DFT results

According to rev-vdW-DF2, Cl substituting for Se (site 1 of 7) in Pt4Se7Te (P3m1) (1 in 21) has a substitutional energy of 0.29 eV.
At the r2SCAN+rVV10 level, tin substituting for phosphorus (Sn(P)) in enargite-type Cu3PSe4 (1 in every 4 substituted) shows a substitutional energy of -0.83 eV.